First-principles data

| crystal | space group | theory | density of states within about 0.2 eV of the Fermi level [states/eV per atom] | shear modulus (Hill average) [GPa] | Young's modulus (Hill average) [GPa] | elastic constant C11 [GPa] | elastic constant C12 [GPa] | elastic constant C44 [GPa] |
|---|---|---|---|---|---|---|---|---|
| CSi₇ | #215 | GFN1-xTB (tight binding) | 0.139 | 52.47 | 135.1 | 155.3 | 81.15 | 66.21 |